First-principles data

* InPbSi (space group P63/mmc), using the LiPbSi cell parameters: DFT-PBEsol density of states within about 0.2 eV of the Fermi energy 0.450 states/eV per atom
* PtCo3Si4 (space group Amm2), +1% biaxial strain in the (010) plane: DFT-PBEsol longest Co bond length in the first coordination shell 2.865 Å, (010) out-of-plane strain -1.333 %
* MnBr2, freestanding sheet: DFT-r2SCAN (remark: not the ground state) electron affinity 3.87 eV
* SnSi3CGe3 (space group Pm), +2% biaxial strain in the (001) plane: DFT-r2SCAN longest Sn bond length in the first coordination shell 2.263 Å, (001) out-of-plane strain -0.842 %
* Sr2HfSnO6 (space group P4/mmm): HSE06@PBE calculated energy gap 4.47 eV
* CdHfSb2 (space group R3m), at 1 GPa: DFT-PBE average volume per atom 34.4 Å³/atom
* Sn2Si5Ge7 (space group Imm2), Imm2 ordering, 48% unlike pairs: r2SCAN+rVV10 average volume per atom 23.0 Å³/atom
* CoNiGeSi (space group P4mm), -1.5% equibiaxial strain in (100): DFT (LDA) average volume per atom 11.5 Å³/atom